First-principles data

| Crystal | Case | Theory | Remark | Hf 4f7/2 binding energy shift relative to the substrate peak [eV] | Hf 4f7/2 initial-state shift vs. the substrate line [eV] | ΔBE_final(Hf 4f7/2) vs. substrate peak [eV] |
|---|---|---|---|---|---|---|
| bare monoclinic-phase HfO$_2$ ($\bar{1}$11) substrate | surface Hf atom (bonded to 6 O, and to Cl of the adsorbate; 1.4 Å below the adsorbate-free surface's top heavy atom; one of 4 alike) beside reacted WCl6 (split into Cl5W (on Hf and O) and Cl (on Hf)), adsorbate coverage of 0.76 per nm² | r2SCAN ΔSCF on r2SCAN+rVV10 geometries | its lab check passed, but had no case like this; other products may be lower; less sure for a transition metal in a compound | -0.03 | -0.01 | -0.02 |